When GaRuSr$_{2}$ in R3m (pressurized to 4.5 GPa) is calculated with hybrid DFT (HSE06), the calculated band gap is 0.00 eV. When ordered Sr$_{0.5}$Ca$_{1.5}$Ag$_{3}$In in Pm is calculated with DFT (r2SCAN), the volume per atom is 24.7 Å^3/atom. When ordered Mg$_{0.5}$Zn$_{0.5}$ in Cmmm is calculated with r2SCAN-L, the volume per atom is 17.2 Å^3/atom. When Cu$_{3}$AgIr in Cm (+3.6% equibiaxial strain in (001)) is calculated with r2SCAN+rVV10, the calculated band gap is 0.00 eV.